Computed values

r²SCAN gives defect complex of N_O and F near the interface of amorphous SiO2 on amorphous InGaZnO4 (6.5 Å into the a-InGaZnO4 from interface 1) (remark: one site in one model; includes a wider rearrangement of the stack; a lower state of another sort isn't counted; an unsure charge correction; not checked against measurements) an energy released on binding a free F atom, with the defect in charge state +5 both before and after of 0.46 eV, an E_bind of F (isolated-atom reference, positive = stable against loss of the atom), EF at the amorphous InGaZnO4 VBM of 2.80 eV and a binding energy with respect to atomic F (positive = exothermic binding) at EF = EV + Eg/2 of amorphous InGaZnO4 of 3.56 eV. HSE06 predicts that O vacancy with added F near the amorphous La2O3/amorphous SiO2 interface (2.4 Å into the a-La2O3 from interface 1) (remark: one site in one model; a lower electronic state wasn't relaxed; a broken-symmetry spin state; includes a wider rearrangement of the stack; not checked against measurements) has a dissociation energy for release of a free F atom, EF = E_CBM of a-La2O3 of 6.59 eV. r²SCAN predicts that a Si dangling bond (backed by two Si and one O) with added F near the interface of HfSiO4 on Si(001) (0.7 Å into the Si from interface 1, the upper (001) face of Si against HfSiO4) (remark: one site in one model; the site was built around H, so may be tight; a lower structure may be missing; not checked against measurements) has an energy released on binding a free F atom, with the defect in charge state 0 both before and after of 6.17 eV, an energy required to remove F as a free atom with EF at the top of the Si valence band of 6.13 eV, a dissociation energy to release a free F atom with the Fermi level at midgap of Si (positive if bound) of 6.17 eV and a F binding energy with respect to the isolated atom, Fermi energy at the conduction-band edge of Si (positive if binding is favourable) of 6.17 eV. HISS predicts that a V_O–F complex near the o-Hf0.5Zr0.5O2(100)/a-SiO2 interface (5.7 Å into the a-SiO2 from interface 1) (remark: one site in one model; not checked against measurements) has an energy released on binding a free F atom, with the defect in charge state 0 both before and after of 4.63 eV and a binding energy (positive if bound) relative to a free F atom (Fermi level at the CBM of orthorhombic Hf0.5Zr0.5O2) of 5.03 eV. HSE06+D3(BJ) gives V_S + F near the interface of amorphous HfO2 on single-layer MoS2 (at a depth of 1.5 Å in single-layer MoS2 from interface 1) (remark: one site in one model; a nearby site is lower; a lower state of another sort isn't counted; a broken-symmetry spin state; not checked against measurements) an energy released on binding a free F atom, with the defect in charge state -1 both before and after of 3.74 eV. r²SCAN predicts that an O vacancy with added F near the interface of orthorhombic Hf0.5Zr0.5O2(100) on amorphous Al2O3 (0.7 Å into the amorphous Al2O3 from interface 1) (remark: one site in one model; not checked against measurements) has an energy released on binding a free F atom, with the defect in charge state +1 both before and after of 7.09 eV and a binding energy (positive if bound) relative to a free F atom (Fermi level at the CBM of orthorhombic Hf0.5Zr0.5O2) of 6.68 eV.